{"formula": "platinum", "sg": "Fm-3m", "case": "freestanding 2.94-nm-thick (100)-oriented thin film, number of atomic layers: 15, T: 300 K, transport axis: [001]", "xc": "r2SCAN on rescaled PBEsol geometries", "remark": "not checked against measurements", "ballistic electrical conductance per unit transverse length [G₀/nm]": 62.9, "area-normalized ballistic conductance [×10¹⁵ S/m²]": 1.65, "conductance per unit cross section relative to bulk in the ballistic limit": 0.797, "conductivity relative to bulk at the same constant relaxation time": 0.626}